First-principles data

r²SCAN predicts that ZrCo₂Pt (P4/mmm) has an unscreened Drude ħω_p of 4.02 eV, a minimum unscreened plasma energy over polarizations of 3.78 eV, a lowest plasmon excitation energy of 8.87 eV, a total solar absorptance of an opaque surface of 44 %, a daylight transmittance of a 10 nm film of 11 % and an energy width ΔE of the hyperbolic window of 0.00 eV.

r²SCAN predicts that Sr₄Pd₅ZnP₆ (Immm) has an unscreened Drude ħω_p of 2.96 eV, a minimum unscreened plasma energy over polarizations of 2.30 eV, a lowest plasmon excitation energy of 14.88 eV, a total solar absorptance of an opaque surface of 56 %, a daylight transmittance of a 10 nm film of 40 % and an energy width ΔE of the hyperbolic window of 0.00 eV.